First-principles data

crystal  symmetry  method  remark  e11 coefficient [C/m²]  e14 coefficient [C/m²]  e15 coefficient [C/m²]  e22 coefficient [C/m²]  e31 coefficient [C/m²]  e33 coefficient [C/m²]
Bi2 Ca1 O6 Ti1  R3  r2SCAN  signs depend on the cell's orientation  -0.57  -1.39  -1.80  -2.29  -2.36  -2.59